Simulation summary

interstitial H in amorphous In-Ga oxide (In:Ga = 1:1), 180-atom sample no. 7 by r2SCAN (remark: a learned potential made the glass; not checked against measurements) -> average site energy over all O sites, referenced to the lowest-energy configuration found, q = +1 1.19 eV, standard deviation of the energy over all O sites, charge +1 0.43 eV
H_i in a-Ga2O3, structure 8, 180 atoms per cell by r2SCAN (remark: a learned potential made the glass; not checked against measurements) -> average site energy over all O sites, referenced to the lowest-energy configuration found, q = +1 0.85 eV, standard deviation of the energy over all O sites, charge +1 0.36 eV
an O vacancy in amorphous In-Ga-Zn oxide (In:Ga:Zn = 1:2:1), 171-atom sample no. 7 by r2SCAN (remark: a learned potential made the glass; not checked against measurements) -> arithmetic mean of the locally relaxed energies at all O sites, relative to the lowest-energy form found, at charge +2 1.79 eV, spread (standard deviation) of the site energies over all O sites in charge state +2, each locally relaxed 0.80 eV
interstitial H in amorphous InGaZnO4 of low density (5.24 g/cm³), 168-atom sample no. 1 by r2SCAN (remark: a learned potential made the glass; not checked against measurements) -> average site energy over all O sites, referenced to the lowest-energy configuration found, q = +1 0.87 eV, standard deviation of the energy over all O sites, charge +1 0.33 eV
interstitial H in amorphous In-Ga-Zn-O with an In:Ga:Zn atomic ratio of 2:3:1, structure 6, 174 atoms per cell by r2SCAN (remark: a learned potential made the glass; not checked against measurements) -> average site energy over all O sites, referenced to the lowest-energy configuration found, q = +1 1.06 eV, standard deviation of the energy over all O sites, charge +1 0.43 eV
H_i in a-In-Zn-O (In:Zn = 1:3), structure 7, 153 atoms per cell by r2SCAN (remark: a learned potential made the glass; not checked against measurements) -> average site energy over all O sites, referenced to the lowest-energy configuration found, q = +1 0.86 eV, standard deviation of the energy over all O sites, charge +1 0.37 eV
H_i in a-Ga-Zn-O (Ga:Zn = 5:1), structure 6, 174 atoms per cell by r2SCAN (remark: a learned potential made the glass; not checked against measurements) -> average site energy over all O sites, referenced to the lowest-energy configuration found, q = +1 1.37 eV, standard deviation of the energy over all O sites, charge +1 0.41 eV
an O vacancy in amorphous In-Ga-Zn oxide (In:Ga:Zn = 4:1:1), 174-atom sample no. 5 by r2SCAN (remark: a learned potential made the glass; not checked against measurements) -> arithmetic mean of the locally relaxed energies at all O sites, relative to the lowest-energy form found, at charge +2 1.66 eV, spread (standard deviation) of the site energies over all O sites in charge state +2, each locally relaxed 0.60 eV
interstitial H in amorphous In-Ga-Zn-O with an In:Ga:Zn atomic ratio of 5:1:3, structure 6, 168 atoms per cell by r2SCAN (remark: a learned potential made the glass; not checked against measurements) -> average site energy over all O sites, referenced to the lowest-energy configuration found, q = +1 0.78 eV, standard deviation of the energy over all O sites, charge +1 0.32 eV
interstitial H in amorphous In-Ga-Zn-O with an In:Ga:Zn atomic ratio of 1:1:2, structure 3, 162 atoms per cell by r2SCAN (remark: a learned potential made the glass; not checked against measurements) -> average site energy over all O sites, referenced to the lowest-energy configuration found, q = +1 0.79 eV, standard deviation of the energy over all O sites, charge +1 0.39 eV
an O vacancy in amorphous In-Ga oxide (In:Ga = 2:1), 180-atom sample no. 8 by r2SCAN (remark: a learned potential made the glass; not checked against measurements) -> arithmetic mean of the locally relaxed energies at all O sites, relative to the lowest-energy form found, at charge +2 1.51 eV, spread (standard deviation) of the site energies over all O sites in charge state +2, each locally relaxed 0.71 eV
interstitial H in amorphous In-Zn oxide (In:Zn = 2:1), 168-atom sample no. 2 by r2SCAN (remark: a learned potential made the glass; not checked against measurements) -> average site energy over all O sites, referenced to the lowest-energy configuration found, q = +1 0.86 eV, standard deviation of the energy over all O sites, charge +1 0.41 eV
interstitial H in amorphous Ga-Zn oxide (Ga:Zn = 2:1), 168-atom sample no. 8 by r2SCAN (remark: a learned potential made the glass; not checked against measurements) -> average site energy over all O sites, referenced to the lowest-energy configuration found, q = +1 0.79 eV, standard deviation of the energy over all O sites, charge +1 0.34 eV
oxygen vacancy in amorphous indium–gallium–zinc oxide (In:Ga:Zn atomic ratio 1:4:1), structure 3, 174 atoms per cell by r2SCAN (remark: a learned potential made the glass; not checked against measurements) -> arithmetic mean of the locally relaxed energies at all O sites, relative to the lowest-energy form found, at charge +2 1.73 eV, spread (standard deviation) of the site energies over all O sites in charge state +2, each locally relaxed 0.76 eV
H_i in a-Ga-Zn-O (Ga:Zn = 1:1), structure 3, 162 atoms per cell by r2SCAN (remark: a learned potential made the glass; not checked against measurements) -> average site energy over all O sites, referenced to the lowest-energy configuration found, q = +1 0.92 eV, standard deviation of the energy over all O sites, charge +1 0.41 eV
interstitial H in amorphous In-Ga-Zn-O with an In:Ga:Zn atomic ratio of 2:1:1, structure 1, 171 atoms per cell by r2SCAN (remark: a learned potential made the glass; not checked against measurements) -> average site energy over all O sites, referenced to the lowest-energy configuration found, q = +1 0.74 eV, standard deviation of the energy over all O sites, charge +1 0.35 eV
an O vacancy in amorphous In-Ga-Zn oxide (In:Ga:Zn = 2:1:2), 161-atom sample no. 7 by r2SCAN (remark: a learned potential made the glass; not checked against measurements) -> arithmetic mean of the locally relaxed energies at all O sites, relative to the lowest-energy form found, at charge +2 1.51 eV, spread (standard deviation) of the site energies over all O sites in charge state +2, each locally relaxed 0.67 eV
H_i in a-In-Ga-O (In:Ga = 3:1), structure 4, 180 atoms per cell by r2SCAN (remark: a learned potential made the glass; not checked against measurements) -> average site energy over all O sites, referenced to the lowest-energy configuration found, q = +1 0.60 eV, standard deviation of the energy over all O sites, charge +1 0.35 eV
an O vacancy in amorphous In-Ga-Zn oxide (In:Ga:Zn = 1:3:6), 154-atom sample no. 1 by r2SCAN (remark: a learned potential made the glass; not checked against measurements) -> arithmetic mean of the locally relaxed energies at all O sites, relative to the lowest-energy form found, at charge +2 1.66 eV, spread (standard deviation) of the site energies over all O sites in charge state +2, each locally relaxed 0.61 eV